At the DFT-r2SCAN level, CaLaNi₄ (#216) shows a reflectivity at 450 nm of 53 %, a reflectivity at 550 nm of 51 %, a reflectivity at 633 nm of 56 % and a reflectivity at 650 nm of 57 %. According to r2SCAN+U shifted to the HSE06 gap, F₄Li₂OV (#9) has a long-wavelength index of refraction of 1.62, an electronic contribution to the dielectric constant of 2.61, a n(589 nm) of 1.64, a static electronic birefringence of 0.295, a birefringence at 589 nm of 0.327 and an Abbe number Vd of 34. At the DFT-r2SCAN level, As₆Ca₃Sc₂Zr (#12) shows an ε1 at 633 nm of 3.3 and an imaginary part of the dielectric constant at a wavelength of 633 nm of 10. At the DFT-r2SCAN level, Ga₅Nb₂ (#127) shows a CIE 1976 lightness of 78, a CIELAB a* of 2, a CIE 1976 b* coordinate of 2 and a CIELAB chroma of 2. At the r2SCAN+U+rVV10 level, Cr3O8 (C2/m) shows a theoretical VBM–CBM gap of 0.8 eV. At the DFT-r2SCAN level, Co₂RhSi₂ (#127) shows a cell volume per atom of 11 Å³ per atom. At the DFT-r2SCAN level, Cr₅NiS₈ (#10) shows a magnetization of 0.70 T and a Fermi-level spin polarization of 100 %. At the r2SCAN+U level, EuAsO2Cl (P21/m) shows a mean combined spin moment of each Eu atom and the polarization it induces of 6.99 μ_B. At the r2SCAN+rVV10 level, Fr₂S₄TiZn (#70) shows a titanium electric field gradient (Vzz) of 0.45 ×10²¹ V/m², an EFG asymmetry parameter η at the Ti site of 0.06, a Ti quadrupolar coupling constant CQ (absolute value) of 2.69 MHz, a highest zero-field quadrupole resonance frequency of the Ti nuclei of 0.576 MHz, a sulfur electric field gradient (Vzz) of 5.42 ×10²¹ V/m² and an EFG asymmetry parameter η at the S site of 0.11. At the DFT-r2SCAN level, Sr2MgPd3Al4 (P-4m2) shows a reflectivity at 450 nm of 57 %, a reflectivity at 550 nm of 73 %, a reflectivity at 633 nm of 77 % and a reflectivity at 650 nm of 78 %. According to DFT-r2SCAN, TaAu3Zn2 (P4/mmm) has a N(EF) of 0.34 per eV per atom. According to DFT-r2SCAN, AgBa₄In₃ (#123) has a distance between the nearest barium and silver atoms of 3.61 Å and a distance between the nearest barium and indium atoms of 3.67 Å. According to DFT-r2SCAN, Al₅La₂Rh₃ (#72) has an elastic stiffness constant C11 of 148 GPa, an elastic stiffness constant C12 of 93.6 GPa, an elastic stiffness constant C13 of 78.1 GPa, an elastic stiffness constant C22 of 174 GPa, an elastic stiffness constant C23 of 72.5 GPa and an elastic stiffness constant C33 of 165 GPa. According to DFT-r2SCAN, Ba3Pt4Zn4 (I-43m) has an orbital-resolved DOS at EF for Ba 5d (eV⁻¹ per Ba atom) of 0.36, an orbital-resolved DOS at EF for Pt 5d (eV⁻¹ per Pt atom) of 0.12 and an orbital-resolved DOS at EF for Zn 3d (eV⁻¹ per Zn atom) of 0.007. At the DFT-r2SCAN level, HfMn₈Ta₃ (#156) shows a DOS(EF) (with SOC) of 0.68 per eV per atom and an E_coh (SOC) of 4.62 eV per atom. At the r2SCAN+rVV10 shifted to the HSE06 gap level, Br₂Cs₃I (#164) shows a long-wavelength index of refraction of 1.65, an electronic contribution to the dielectric constant of 2.73, a n(589 nm) of 1.68, a static electronic birefringence of 0.003, a birefringence at 589 nm of 0.003 and an Abbe number Vd of 32.